Computed values

CrTiF8 (P-1) by r2SCAN+U+rVV10 -> magnetisation 0.00 T, lead of parallel spins over the best other order -3 meV per magnetic atom
InVO3 (C2, no. 5) by r2SCAN+U (remark: the magnetic order is undecided) -> magnetisation 0.30 T
ZnCoB2O5 (C2/c, no. 15) by r2SCAN+U -> magnetisation 0.00 T, lead of parallel spins over the best other order -3.5 meV per magnetic atom
FePS3 (C2/m) by r2SCAN+rVV10 -> magnetisation 0.00 T, lead of parallel spins over the best other order -71 meV per magnetic atom
Ca3RuO5 (Cc) by DFT-r2SCAN -> magnetisation 0.00 T, lead of parallel spins over the best other order -3 meV per magnetic atom
CoO (cobalt(II) oxide) (C2/m, no. 12) by r2SCAN+U -> magnetisation 0.00 T, lead of parallel spins over the best other order -56 meV per magnetic atom
Sr2MnZrO6 (Fm-3m) by r2SCAN+U -> magnetisation 0.00 T
Hf2V3Ga (P6_3/mmc, no. 194) by DFT-r2SCAN (remark: the magnetic order is undecided) -> magnetisation 0.10 T, size of the spin polarisation at Fermi level 27 %, lead of parallel spins over the best other order -23 meV per magnetic atom
CuCo3O4 (C2/m, no. 12) by r2SCAN+U -> magnetisation 0.30 T, lead of parallel spins over the best other order -30 meV per magnetic atom